Q: What does r2SCAN+rVV10 on rescaled PBEsol geometries give for silver as a solute on the (111) face of cubic nickel in Fm-3m (with respect to substitutional Ag on a mid-terrace top-layer Ni site, unreconstructed stepped (332) surface with 11.3 Å wide terraces separated by close-packed, {111}-microfaceted B steps, one Ag every 7.3 Å along the step direction) (remark: not checked against measurements)?
A: The site energy E_site of an impurity substituting for a host Ni atom in the step-edge row is -0.41 eV, the site energy for substitution of a top-layer Ni atom at the foot of the step is 0.70 eV, the energy of the adatom site at the step, with the extra Ni atom at its bulk chemical potential is -0.33 eV and the relative energy of the adatom-on-terrace configuration (additional Ni atom taken at the bulk energy per atom) is 0.15 eV.

Task: estimate the r2SCAN+rVV10 result for a 4-atom In cluster on bare TiN(111), ending in Ti (lowest form found, unreacted with the surface) (remark: this method missed its lab check; a larger cell may hold a lower, longer shape; the slab's magnetism may be an artefact).
Answer: cluster binding energy per atom vs. separated adatoms on the surface (positive = bound) 0.28 eV, detachment energy of one atom to an isolated adatom 0.52 eV, Eb/n relative to isolated gas-phase atoms (positive = bound) 3.55 eV and E_2 + E_2 − EN (adsorbed clusters, N the total number of atoms) 0.73 eV

Task: estimate the PBEsol on r2SCAN+rVV10 geometries result for a free-standing (101) slab of polar orthorhombic (Pca21) Hf₀.₅Zr₀.₅O₂ with 8 cation layers (c as the polar axis, Hf and Zr alternating plane by plane, 3 O removed from each face of the 37 Å² slab cell with 2 F added for each one) (remark: not checked against measurements).
Answer: parent bulk phase energy with the monoclinic (P21/c) bulk set to zero 55.2 meV per cation and ΔE_vac (P+ surface minus P− surface) -0.87 eV

Task: estimate the DFT-r2SCAN result for an O atom (bonded to 3 In and 1 Zn; 3.67 Å from the defect) at interstitial H (charge -1; as a hydroxyl; nearest metals Zn at 2.4 Å, In at 2.6 Å, Zn at 2.6 Å, In at 2.7 Å and Zn at 2.9 Å) in amorphous phase of In-Ga-Zn-O with 5:1:3 cation stoichiometry (remark: such values missed their lab check; a learned potential made the glass; it may ionize in a larger cell; metals trap two of the electrons, and in HSE06 such forms are almost never as stable as charge +1; includes a lasting rearrangement of the glass).
Answer: ¹⁷O QCC (C_Q) -2.45 MHz and asymmetry parameter η of the electric field gradient tensor 0.85

Task: estimate the DFT-HSE06 result for Bi on Hf's site in monoclinic HfO2 in P21/c (in its lowest form at each charge) (remark: not checked against measurements).
Answer: CTL (+1/-1) referenced to the valence band edge, cell volume changed hydrostatically by -1.5% 2.125 eV, CTL (+1/-1) referenced to the valence band edge, cell volume changed hydrostatically by +1.5% 1.944 eV, Fermi level above EV at which the stable charge state changes between +1 and -1, with -2% biaxial strain in the (001) plane 2.288 eV, Fermi level above EV at which the stable charge state changes between +1 and -1, with +2% biaxial strain in the (001) plane 1.826 eV, (+1/-1) charge transition level above the VBM at -1% strain under uniaxial stress along [100] 2.091 eV and (+1/-1) charge transition level above the VBM at +1% strain under uniaxial stress along [100] 1.963 eV

Q: What does DFT-r2SCAN give for a defect pair of a C substitutional on Si and a Sn substitutional on Si in α-quartz silica in P3₂21 (C1 geometry, q = 0) (remark: the structure may be metastable in r2SCAN)?
A: The mean separation of the defect's carbon atom from 4 neighbouring oxygen atoms is 1.393 angstrom and the total spin magnetic moment is 0 μB.

Task: estimate the DFT-r2SCAN result for a Zn atom (bonded to 4 O and 1 H; to 4 O without the defect; 1.82 Å from the defect) at an O vacancy holding one H (charge +1; as H on metal; the missing O was bonded to 1 Ga and 2 Zn; nearest metals Zn at 1.8 Å, Zn at 2.6 Å, Ga at 3.5 Å, Zn at 3.6 Å and Zn at 3.6 Å) in amorphous InGaZnO4 (remark: such values missed their lab check; a learned potential made the glass; includes a lasting rearrangement of the glass).
Answer: ⁶⁷Zn NMR quadrupolar coupling parameter C_Q -19.6 MHz and asymmetry parameter η of the electric field gradient tensor 0.19

Q: What does HSE06 on r2SCAN geometries give for an O atom (bonded to 1 In and 2 Ga at 1.86 to 2.35 Å) in amorphous phase of In-Ga-Zn-O with 2:1:2 cation stoichiometry (defect-free quenched configuration #2) (remark: such values missed their lab check; a learned potential made the glass)?
A: The ¹⁷O QCC (C_Q) is -2.93 MHz.

Q: What does DFT-r2SCAN give for Au on Ni's site in NiSi in Pnma?
A: The partial charge on gold from Bader analysis is -1.20 e, the μ(Au) is 0.0 μB, the trace of the relaxation volume tensor is 9.9 Å3, the minimum Au-Si distance is 2.41 angstrom and the minimum Au-Ni distance is 2.66 angstrom.

Q: What does DFT-r2SCAN give for Pb solute at the Σ5(210)[001] STGB in fcc Al (solute concentration at the boundary of 1 atom/0.89 nm²) (remark: only its sign was checked against measurements)?
A: The free-surface minus interface segregation energy per solute atom (Rice-Wang, negative = embrittling), with the most stable site on either fracture surface is -1.14 eV and the change in work of separation per unit area (solute at its most stable site on either fracture surface) is -0.20 J m-2.

Task: estimate the transition-state theory on optB88-vdW//r2SCAN+rVV10 result for the reaction HfCl4 → HfCl4* (between the inhibitors) at a full inhibitor layer of bis(dimethylamino)dimethylsilane (bound by SiMe2(NMe2)2 → SiC4H12N* + C2H6N*; 1.3 per nm²) on bare C54-TiSi2(001) (1.57 nm² cell, gas at 10 Pa) (remark: not checked against measurements; from a constrained structure, not a true saddle; the slab has a lower form; the top may be a constrained point on the way into the layer; with estimated vibrations).
Answer: lg(r_net / s⁻¹) per site, competing pathways excluded, T = 150 °C 2.1, lg(r_net / s⁻¹) per site, competing pathways excluded, T = 250 °C 1.6 and lg(r_net / s⁻¹) per site, competing pathways excluded, T = 350 °C 1.3

Task: estimate the optB88-vdW//rev-vdW-DF2 result for Mo(C6H6)(CO)3 adsorbed on Mo(110) (remark: the same calculation in rev-vdW-DF2 missed its lab check).
Answer: adsorbate binding energy (negative = attractive) -5.06 eV and formation energy relative to Mo(s), CH₄(g), H₂O(g) and H₂(g) 6.84 eV

Q: What does rev-vdW-DF2 give for the reaction SiI₄(a) → SiI₃(a) + I(a) on δ-Ni₂Si(100), Ni termination, b < a < c axis convention (remark: not checked against measurements)?
A: The reaction energy for separately adsorbed reactants and products is -2.16 eV.

Q: What does ωB97M-V//r2SCAN+rVV10 give for the reaction HfCl4 → HfCl3* + Cl* (dissociative adsorption) on uncovered InP(110) surface (1.47 nm² simulation cell) (remark: not checked against measurements)?
A: The adsorption energy before reaction (negative if bound) is -1.58 eV and the E_rxn (product vs. separated reactants) is -1.16 eV.

Q: What does HSE06//r2SCAN+rVV10 give for the removal of one surface atom as TiF4(g) on rearranged form of fluorinated rutile TiO2(110), with terminal F and bridging F, after adsorbing 0.9 HF per nm² (1.15 nm² cell) (remark: not checked against measurements; an upper bound; sensitive to the slab's thickness)?
A: The E_rem, lowest value among the sites found, any ligands sourced from the surface is 1.67 eV.

Task: estimate the transition-state theory with Eckart tunneling on PBE0-D3(BJ)//ωB97X-D3(BJ) result for the vapor-phase conversion of WCl₆ and CH₃ into WCl₅ and CH₃Cl by an abstraction mechanism (remark: not checked against measurements; overstated, as the saddle lies below the reactants; strong spin-orbit coupling is left out).
Answer: log₁₀[k∞(100 °C)/(cm³ molec⁻¹ s⁻¹)] -10.3, log₁₀[k∞(200 °C)/(cm³ molec⁻¹ s⁻¹)] -10.4, log₁₀[k∞(300 °C)/(cm³ molec⁻¹ s⁻¹)] -10.5 and log₁₀[k∞(400 °C)/(cm³ molec⁻¹ s⁻¹)] -10.6

Q: What does ωB97X-D3(BJ) give for the pre-reaction complex of the gas-phase protolysis PtCl₂(CO)₂ + N₂H₄ → Pt(NH₂NH)Cl(CO)₂ + HCl (multiplicity: singlet)?
A: The H–Cl distance (bond formed in the reaction) is 2.54 angstrom and the Mayer bond order of the new H–Cl bond made by the reaction is 0.05.

Q: What does r2SCAN on r2SCAN+rVV10 geometries give for a Ti atom (in C6H18N3Ti; bonded to 3 N, and to N of the surface) of the adsorbed product of the step N-H* + Ti(NMe2)4 → N-Ti(NMe2)3* + HNMe2 on β-Si₃N₄ (0001) facet functionalized with NH₂ at 6.0/nm² and NH at 6.0/nm² (coverage 0.67 × 10¹⁴ cm⁻²) (remark: the product may have lower forms; less sure, as electrons probably drifted into a level that the hole pulls down)?
A: The QTAIM charge of Ti in the presence of the core hole, including the hole's charge is 1.77 e and the ΔN_Bader of the adsorbate (core-hole state minus ground state, overestimates charge transfer) is 0.38.

Q: What does HSE06 on r2SCAN geometries give for a Zn atom (bonded to 4 O at 1.92 to 2.05 Å) in a-In-Zn-O (cation ratio In:Zn = 1:3) (defect-free quenched configuration #1) (remark: such values missed their lab check; a learned potential made the glass)?
A: The ⁶⁷Zn NMR quadrupolar coupling parameter C_Q is 17.6 MHz.

Task: estimate the DFT-PBEsol result for polar o-Hf₀.₇₅Zr₀.₂₅O₂ with 12.5% of the cations replaced by La and 3.12% of the O sites left vacant as compensation (zero pressure, one Hf₂₁Zr₇La₄O₆₂ SQS) (remark: not checked against measurements).
Answer: calculated band gap (counting any defect levels) 3.81 eV

Task: estimate the ωB97X-D3(BJ) result for gaseous H2CS (name: thioformaldehyde).
Answer: Hirshfeld charge of the carbon atom -0.05 e, Hirshfeld charge of the sulfur atom -0.08 e and Hirshfeld partial charge on each hydrogen atom 0.07 e

Task: estimate the r2SCAN-D4//PBE0-D3(BJ) result for the gas-phase reaction IrI3 → IrI2 + I (remark: not checked against measurements; a ground state's spin is unsure; spin-orbit coupling is treated only roughly).
Answer: reaction enthalpy at 298 K 180.7 kJ mol⁻¹

Task: estimate the RPBE//r2SCAN+rVV10 result for the ligand transfer F* + BCl3 → Cl* + BFCl2, which hands Cl to a top Zr atom (originally bonded to 6 F) on β-ZrF₄ (-111) surface (in-plane supercell area: 1.80 nm2) (remark: not checked against measurements).
Answer: adsorption energy before reaction (negative if bound) 0.39 eV, net reaction energy including product desorption, relative to the separated reactants -0.19 eV, energy of the adsorbed products relative to the separated reactants, before desorption 0.05 eV and desorption energy of the product molecule -0.24 eV

Q: What does transition-state theory on r2SCAN+rVV10 (no better than guessing on published processes) give for the initial uptake of RuO4 after the inhibitor 1,3-dimethylimidazol-2-ylidene (100 Pa; a full layer wherever it stays) on bare TiN(100) versus amorphous SiO₂ with 4.1 OH per nm² (p_precursor = 10 Pa) (remark: this method missed its lab check on sticking probabilities; first steps on ideal surfaces, not a film's selectivity; one patch of a glass that a learned potential made; the limits are for a further step that takes 1 s or no time; the slab has a lower form; this approach missed its lab check on selectivity; uptake on SiO2 may be too high; uptake on TiN(100) is rough)?
A: The lower-bound estimate of the decadic logarithm of the uptake-rate ratio of TiN(100) to SiO₂ at 350 °C is 9.1 and the upper estimate of the log10 relative uptake rate, TiN (100) versus SiO₂, at 350 °C is 21.1.